Calculated properties

- N on O's site near the interface of Al2SiO5 on GaN(0001), 0.8 Å into the amorphous Al2SiO5 from interface 1, the Ga face, (0001), of GaN against Al2SiO5, at a site bonded to 2 Al + 1 Ga: DFT-HSE06 (remark: one site in one model; this method missed its lab check; includes rebonding) E_T,vert(0→-1) − E_V(GaN) 3.25 eV, energy gained by relaxing the defect in charge state -1 from the geometry of charge state 0 1.10 eV, E_T,vert(-1→0) − E_V(GaN) 1.10 eV, energy gained by relaxing the defect in charge state 0 from the geometry of charge state -1 1.05 eV, mass-weighted atomic displacement on charge capture or emission, ΔQ (0/-1) 5.7 amu^½ Å